Simulation summary

Co1 Mn1 [Pm-3m], (310) surface plane by r2SCAN meta-GGA -> workfunction 4.0 eV
Sc3Rh4 [R-3] by r2SCAN+rVV10 -> average volume per atom 16 Å³/atom
clinopyroxene magnesium metagermanate [C2/c] by r2SCAN+rVV10 -> bulk modulus K 133 GPa [observed: bulk modulus = 131 GPa (high-clinoenstatite, elastic wave velocity)]
Sc4CSb2 [I4/mmm], (001) surface by DFT (PBEsol) -> E_surf 0.6 J/m²
C4 Ca1 Ni3 O12 [R32] by HSE06 hybrid DFT -> HSE06 BTE mean free path Λ50 at 50% thermal conductivity accumulation at room temperature 13.0 nm, relative contribution of four-phonon processes to the scattering of heat-carrying modes at room temperature, from the Boltzmann transport equation with HSE06 30.0 %
Cu1 S8 Sn4 [F-43m] by Meep, on r2SCAN -> WGP extinction ratio at 248 nm 46.1 dB, wire grid polarizer transmission (248 nm) 38 %
Ba2 Cu1 O6 U1 [I4/m] by r2SCAN meta-GGA -> theoretical density 7.51 g/cm^3, energy relative to competing phases 21 meV per atom, cohesive energy 5.88 eV atom⁻¹
AsTeSe2 [P1] by r2SCAN meta-GGA -> bulk modulus K 5 GPa